Simulation summary

ZrTiGe2Si2 in C2, (100) surface, 6.6 Å film; PBE; work function 4.08 eV
LaPdGa$_3$(100) surface in I$\bar{4}$m2, 6.3 Å slab; LDA; computed band gap 0.00 eV
hexagonal germania; PBE; computed min. direct gap 3.155 eV [expt.: band gap 6.6 eV (hexagonal, quartz type)]
Ti$_5$VN$_6$ in C2/m; LDA (remark: doubtful: it includes the strain energy of another functional's geometry); ΔE$_f$ -2.03 eV per atom
Fe$_3$Co$_3$PdPt$_2$Ni$_3$ in Pm; PBEsol; mean nearest-neighbour (NN) distance of platinum for a coordination number of 12 2.590 Å; mean nearest-neighbour (NN) distance of palladium for a coordination number of 12 2.619 Å
GaAl3SbAs3 in Amm2; r2SCAN+D3(BJ); electron effective mass 0.09 m_e
CsRbNi$_2$Cl$_6$ in P$\bar{6}$m2, neutral F$_\text{i}$ defect, simulation box of 30 atoms; r2SCAN; net spin magnetization integrated over the cell 11 μ_B; maximum atom-resolved spin moment 1.588 μ_B
Janus SnSSe, As$_\text{Se}$ defect, dopant: As, 11.1%; LDA; net spin magnetization integrated over the cell 0.921 μ_B; maximum atom-resolved spin moment 0.119 μ_B